Computed values

Within HSE06, orthorhombic CsH₂I in #59 (+2.4% (001) biaxial strain, out-of-plane dimension fixed) is found to have a calculated band gap of 5.41 eV.
Within HISS+SOC, Al2PSb in R3m is found to have a calculated band gap of 0.98 eV.
tetragonal Au₄Sc in #87 (+1.6% strain applied along the [110] axis) was studied in HSE06, where its calculated band gap equals 0.00 eV.
Within PBEsol+DMFT, NbMnPt2 in I4/mmm (remark: not the ground state) is found to have a calculated band gap of 0.00 eV.
Within HSE06, hexagonal Ga₄SrBa₃Si₄ in #187 (-2.25% strain applied along the [0001] axis) is found to have a calculated band gap of 0.00 eV.
monoclinic NiCo₂Si₃P₆ in #5 (pressure: 8 GPa) was studied in LDA, where its calculated band gap equals 0.00 eV.
delafossite CuYO₂ in #166 (+2% strain applied along the [112̄0] axis) was studied in HSE06, where its calculated band gap equals 3.84 eV. As measured, unstrained CuYO2 (phase not stated) has an optical gap of 3.5 eV.
Within PBEsol, orthorhombic LiAuNb in #67 (pressure: 3 GPa) is found to have a calculated band gap of 0.00 eV.
Within HSE06, tetragonal CoKO₂ in #129 (remark: not the ground state) is found to have a calculated band gap of 2.84 eV.
Within HSE06, tetragonal CdHg₄S₅ in #119 is found to have a calculated band gap of 0.68 eV.
tetragonal SnNi₈ in #139 (+3% (001) biaxial strain, out-of-plane dimension fixed) was studied in r2SCAN, where its calculated band gap equals 0.00 eV.
monoclinic NbAg₂LiSe₂S₂ in #3 was studied in PBEsol, where its calculated band gap equals 1.31 eV.